At the HSE06 level, a C dangling bond (backed by three Si) near the interface of SiO2 on the polar faces of 4H-SiC (1.0 Å into the 4H-SiC from interface 2, the C face, (000-1), of 4H-SiC against SiO2) (remark: one site in one model; this method failed its lab check) shows a transition level above valence band of 4H-SiC (0/-1) of 1.77 eV.